First-principles data

At the r2SCAN meta-GGA level, Ba₂ZnCd₃O₆ (No. 5) (remark: doubtful: the cell and its end members may not have kept one structure) shows a mixing energy relative to BaZn₂O₃ and BaCd₂O₃ in the Immm structure of 15.54 meV per atom.